First-principles data

| formula | case | functional | remark | desorption energy E$_{des}$ of the volatile product [eV] |
|---|---|---|---|---|
| α-cristobalite SiO$_{2}$(101) at a single-silanol coverage of 4.9 groups/nm² | etch step (*O)SiF3 + SF4(g) → *OSF3 + SiF4(g) (SF4 breaking the last Si-O back bond; once the site has reacted with 2 HF), 1.63 nm² cell | HSE06-D3(BJ)//r2SCAN+rVV10 with a ωB97M-V cluster correction | not checked against measurements; a better way to the gas may need less | 0.27 |